DFT results

At the DFT (r2SCAN) level, an interstitial O atom in rhodium aluminide (RhAl) in Pm-3m (lowest-energy site, O coordinated by 2 Al) shows a lowest of the three local vibrational mode energies of O (host atoms fixed) of 30 meV, a second-lowest of the three local vibrational mode energies of O (host atoms fixed) of 30 meV and a highest of the three localised-mode energies of oxygen (frozen host) of 104 meV. According to DFT (r2SCAN), O bound to the Al vacancy in ScAl in Pm-3m (O coordination: 1 Al + 4 Sc) has a lowest of the three local vibrational mode energies of O (host atoms fixed) of 48 meV, a second-lowest of the three local vibrational mode energies of O (host atoms fixed) of 48 meV and a highest of the three localised-mode energies of oxygen (frozen host) of 61 meV. At the RPBE level, O interstitial migration in cobalt (Co) in Fm-3m (ferromagnetic, highest transition state on the 3D diffusion path, O with 4 Co neighbors) shows a lower O vibrational frequency ħω normal to the jump path in a rigid host lattice of 72 meV and a higher vibrational energy ħω of O perpendicular to the migration path (host atoms fixed) of 72 meV. At the DFT (r2SCAN) level, O bound to the Si vacancy in rhodium silicide (RhSi) in Pnma (O coordination: 2 Si + 1 Rh) shows a lowest of the three local vibrational mode energies of O (host atoms fixed) of 39 meV, a second-lowest of the three local vibrational mode energies of O (host atoms fixed) of 49 meV and a highest of the three localised-mode energies of oxygen (frozen host) of 51 meV. At the DFT (r2SCAN) level, O interstitial migration in TiAlN2 in I41/amd (at rest O takes a site of N and pushes that atom out, at the highest saddle for diffusion within the (001) plane, O next to 1 Al and 2 Ti and 2 N, host N displaced off the lattice sites) shows a lower O vibrational frequency ħω normal to the jump path in a rigid host lattice of 72 meV and a higher vibrational energy ħω of O perpendicular to the migration path (host atoms fixed) of 93 meV. According to DFT (r2SCAN), O bound to the Nb vacancy in niobium trialuminide (NbAl3) in I4/mmm (O at a site neighboring 4 Al) has a lowest of the three local vibrational mode energies of O (host atoms fixed) of 40 meV, a second-lowest of the three local vibrational mode energies of O (host atoms fixed) of 40 meV and a highest of the three localised-mode energies of oxygen (frozen host) of 40 meV. According to DFT (r2SCAN), O interstitial migration in rhodium metal (Rh) in Fm-3m (highest saddle point along the three-dimensional migration path, O with 3 Rh in its first coordination shell) has a lower O vibrational frequency ħω normal to the jump path in a rigid host lattice of 76 meV and a higher vibrational energy ħω of O perpendicular to the migration path (host atoms fixed) of 76 meV. At the DFT (r2SCAN) level, O migration by the interstitial mechanism in TiSi2 in Cmcm (at the highest saddle for diffusion in three dimensions, O next to 2 Si and 2 Ti) shows a lower O vibrational frequency ħω normal to the jump path in a rigid host lattice of 68 meV and a higher vibrational energy ħω of O perpendicular to the migration path (host atoms fixed) of 88 meV. At the DFT (r2SCAN) level, O bound to the Ni vacancy in dinickel silicide (Ni2Si) in Pnma (most stable Ni vacancy site, O with 2 Si and 2 Ni neighbors) shows a lowest of the three local vibrational mode energies of O (host atoms fixed) of 29 meV, a second-lowest of the three local vibrational mode energies of O (host atoms fixed) of 34 meV and a highest of the three localised-mode energies of oxygen (frozen host) of 86 meV. According to DFT (r2SCAN), interstitial O in NiAl in Pm-3m (another low site, O next to 2 Al and 4 Ni, 1.43 Å from the nearest ideal Al site) has a lowest of the three local vibrational mode energies of O (host atoms fixed) of 10 meV, a second-lowest of the three local vibrational mode energies of O (host atoms fixed) of 10 meV and a highest of the three localised-mode energies of oxygen (frozen host) of 105 meV.